{"formula": "gas-phase reaction AuMe3(PEt3) → AuMe3 + PEt3", "xc": "a collision-limit estimate on PBE0-D3(BJ)", "remark": "not checked against measurements", "maximum possible log10 k∞ at 200 °C, k∞ in s⁻¹": -1.4, "maximum possible log10 k∞ at 300 °C, k∞ in s⁻¹": 2.3, "maximum possible log10 k∞ at 400 °C, k∞ in s⁻¹": 4.8}
{"formula": "amorphous InGaZnO4 generated with a cooling rate of 270 K/ps", "case": "Zn atom (bonded to 3 O; to 4 O without the defect; 2.68 Å from the defect) at an O vacancy (charge +2; the missing O was bonded to 1 In and 2 Zn; nearest metals Zn at 2.6 Å, Zn at 2.7 Å, In at 3.1 Å, Zn at 3.5 Å and Ga at 3.6 Å)", "xc": "r2SCAN", "remark": "such values missed their lab check; a learned potential made the glass; includes a lasting rearrangement of the glass", "⁶⁷Zn quadrupole coupling C_Q (eQV_zz/h) [MHz]": 52.2, "quadrupole asymmetry parameter η": 0.17}
{"formula": "wurtzite Al0.75Sc0.25N with As on 2.08% of the anion sites", "case": "stress-free, one quasi-random Al36Sc12N47As cell, single domain", "xc": "r²SCAN+rVV10", "remark": "this method missed its lab check", "33 component of the piezoelectric strain tensor d [pm/V]": 13.5, "31 component of the piezoelectric strain tensor d [pm/V]": -5.0, "15 component of the piezoelectric strain tensor d [pm/V]": -2.5, "piezoelectric strain coefficient d33,f of a laterally clamped film, along c [pm/V]": 8.59}
{"formula": "diamond cubic silicon", "sg": "No. 227", "case": "Ir substitutional (Ir_Si), charge 0, spin 1/2, about C3v symmetry, nucleus: Si with 4 Si at 2.36 Å, 7.79 Å from the atom with the most spin, mean of 3 alike", "xc": "r²SCAN on HSE06 geometries", "N↑ − N↓ in the atom's Voronoi cell [electrons]": 0.008}